crystal & space group & system & theory & result \\
\hline
AgN2Br & Amm2 & - & r2SCAN+rVV10 & mean atomic volume 24.4 A^3/atom \\
Zr4Mg3 & I4/mmm & - & r2SCAN & rigidity modulus 31.0 GPa; tensile modulus 79.3 GPa; Poisson coefficient 0.28; crystallographic density D_x 4.49 g cm⁻³; bulk modulus B 59.7 GPa; universal elastic anisotropy index 3.5 \\
InNbTa & I4mm & - & r2SCAN & absorption cross section per unit volume of a small sphere in water from 400 to 700 nm 11 μm²/μm³; absorption cross section per unit volume of a small sphere in water from 700 to 1350 nm 5.1 μm²/μm³ \\
Pt2IrTe6 & C2/m & - & r2SCAN+rVV10 & PDOS(E_F) of platinum 5d orbitals per eV per atom of Pt 0.088; PDOS(E_F) of iridium 5d orbitals per eV per atom of Ir 0.29; PDOS(E_F) of tellurium 5s orbitals per eV per atom of Te 0.004; PDOS(E_F) of tellurium 5p orbitals per eV per atom of Te 0.39 \\
AgTmBaSe3 & Cmcm & - & r2SCAN+rVV10 shifted to the HSE06 gap & refractive index n (λ → ∞) 2.56; high-frequency dielectric constant 6.58; index of refraction at 589 nm 2.76; zero-frequency electronic birefringence Δn(0) 0.053; birefringence value (Δn) at λ = 589 nm 0.085; direct absorption onset at α = 1 μm⁻¹ 2.50 eV \\
GaLa5Se8 & I-4 & - & r2SCAN+rVV10 & ΔE_hull 37 meV atom⁻¹; cohesive energy 5.39 eV/atom; crystallographic density D_x 6.22 g cm⁻³ \\
NiCo3Y2 & R-3m & - & r2SCAN & principal component of the electric field gradient at the yttrium site -3.20 ×10²¹ V/m²; yttrium electric field gradient (EFG) asymmetry parameter 0.00; principal component of the electric field gradient at the cobalt site -2.12 ×10²¹ V/m²; cobalt electric field gradient (EFG) asymmetry parameter 0.05; unsigned quadrupole coupling constant (QCC) of Co 21.6 MHz; highest nuclear quadrupole resonance frequency of cobalt 4.62 MHz \\
MgS2O6·6H2O & P-1 & - & r2SCAN+rVV10 shifted to the HSE06 gap & refractive index (589 nm, 42° from c) 1.49; refractive index at 589 nm for light polarized at 39° to b 1.50; refractive index at 589 nm for light polarized at 51° to b 1.52 \\
Np3BaCs4O12 & Im-3m & Mössbauer signal from 237Np nuclei & r2SCAN & neptunium isomer shift referenced to NpAl2 -55 mm/s \\
AuPdNb3 & I4mm & - & r2SCAN & R at λ = 450 nm 56 %; R at λ = 550 nm 58 %; R at λ = 633 nm 57 %; R at λ = 650 nm 58 % \\
BaSrMg2 & P4/mmm & - & r2SCAN & average atomic basin volume of barium from Bader analysis 36.4 Å^3; average atomic basin volume of strontium from Bader analysis 26.0 Å^3; average atomic basin volume of magnesium from Bader analysis 47.5 Å^3 \\
ZnMg2Sb2 & P3m1 & - & r2SCAN & computed E_gap 0.17 eV \\
SnCuPtNi & Pmmm & - & r2SCAN & plasma frequency 6.03 eV; root-mean-square Fermi velocity 7.36 ×10⁵ m/s; ρ_0 × λ 10.4 ×10⁻¹⁶ Ω m²; min. plasma freq. 4.67 eV; maximum Drude plasma frequency 7.47 eV; ρλ product along the best axis 6.71 ×10⁻¹⁶ Ω m² \\
RhRuY3 & P2_1/c & - & r2SCAN & DOS at E_F 0.62 per eV per atom \\
Zr5Sn2Si2 & Cmce & - & r2SCAN & ε_2 at 0.5 eV excluding the intraband (Drude) term 48; ε_2 at 0.75 eV excluding the intraband (Drude) term 32; ε_2 at 1 eV excluding the intraband (Drude) term 27; ε_2 at 1.25 eV excluding the intraband (Drude) term 29; ε_2 at 1.5 eV excluding the intraband (Drude) term 22; ε_2 at 2 eV excluding the intraband (Drude) term 15 \\
Al4Rh2Zr5 & Pbam & - & r2SCAN & principal component of the electric field gradient at the rhodium site 15.4 ×10²¹ V/m²; rhodium electric field gradient (EFG) asymmetry parameter 0.17 \\
Au3Y10As8O10 & I4 & - & r2SCAN & occupation n_4p per As atom 3.6; E_F-referenced center of mass of the occupied As 4p partial DOS -3.48 eV; occupation n_2p per O atom 4.9; E_F-referenced center of mass of the occupied O 2p partial DOS -5.09 eV \\
NpB12H12 & P1 & Mössbauer signal from 237Np nuclei & r2SCAN & mean isomer shift δ with respect to NpAl2 59 mm/s \\
Bi2Cs8Te & Immm & - & r2SCAN+rVV10 & ΔE_hull 5 meV atom⁻¹; cohesive energy 1.99 eV/atom; crystallographic density D_x 4.73 g cm⁻³; energy of formation including the spin-orbit interaction -0.723 eV/atom \\
PuMnCsI6 & P312 & - & r2SCAN+U+rVV10 shifted to the HSE06 gap & refractive index n (λ → ∞) 1.82; high-frequency dielectric constant 3.32; index of refraction at 589 nm 1.87; zero-frequency electronic birefringence Δn(0) 0.036; birefringence value (Δn) at λ = 589 nm 0.044; Abbe number V_d 26 \\
HgLiAsCl6 & C2 & - & HSE06 & computed E_gap 3.35 eV \\
InCa2Ge2 & P4/mbm & - & r2SCAN & bulk elastic modulus 52 GPa \\
C14H8Cl2N4 & P2_1/c & - & r2SCAN+rVV10 & average atomic basin volume of carbon from Bader analysis 10.0 Å^3; average atomic basin volume of hydrogen from Bader analysis 6.3 Å^3; average atomic basin volume of nitrogen from Bader analysis 14.1 Å^3; average atomic basin volume of chlorine from Bader analysis 28.0 Å^3 \\
Y4Sc3S8 & C2/m & - & r2SCAN & stiffness matrix element C44 42.7 GPa; stiffness matrix element C55 41.2 GPa; stiffness matrix element C66 40.2 GPa; stiffness matrix element C15 -0.7 GPa; stiffness matrix element C25 0.0 GPa; stiffness matrix element C35 0.2 GPa \\